DFT results

| crystal | symmetry | method | remark | net magnetization [Bohr magnetons per atom] |
|---|---|---|---|---|
| Cs2NiMnO4 | P2 | r2SCAN+U | the magnetic order is undecided | 0.4 |
| TiMnFe4 | F-43m | r2SCAN | - | 1.9 |
| TbTiVN4 | P212121 | r2SCAN | 4f moments left out | 0.0 |
| Bi4O5S | P2_1 | r2SCAN+rVV10 | - | 0.0 |
| SrScZrN3 | I4mm | r2SCAN | - | 0.0 |
| Y2CrZrO6 | P2_1/c | r2SCAN | - | 0.0 |
| GeO2 (germanium dioxide) | I4_1/amd | r2SCAN | - | 0.0 |
| La3PdAlS7 | P63 | r2SCAN | - | 0.0 |
| Li2CdGe | P4/nmm | r2SCAN | - | 0.0 |
| MnO (manganese(II) oxide) | P4/nmm | r2SCAN+U+rVV10 | - | 0.0 |
| HgGe2Bi2 | Pm | r2SCAN+rVV10 | - | 0.0 |
| Y2Si5 | C2/m | r2SCAN | - | 0.0 |
| Ba2Si5N8 | Pmn2_1 | r2SCAN | - | 0.0 |
| V2FeAl | F-43m | r2SCAN | - | 0.7 |
| Fe4CoPd6Pt7 | Pmm2 | r2SCAN | - | 1.1 |
| Ag2PtMoTe6 | P-1 | r2SCAN+rVV10 | - | 0.0 |
| CrRh3O6 | P2/c | r2SCAN+U | - | 0.0 |
| MgAl2O4 (magnesium aluminate) | P2_1/m | r2SCAN | - | 0.0 |
| corundum-type rhodium(III) oxide | - | r2SCAN+U+rVV10 | - | 0.0 |
| FeRu3 | P-6m2 | r2SCAN | - | 0.0 |
| MgTcB4 | Cmmm | r2SCAN | - | 0.0 |
| Pt3Si | I4/mcm | r2SCAN | - | 0.0 |
| Ti2TcO6 | Pm | r2SCAN | - | 0.0 |
| GaNb3N6 | P-3m1 | r2SCAN | the magnetic order is undecided | 0.0 |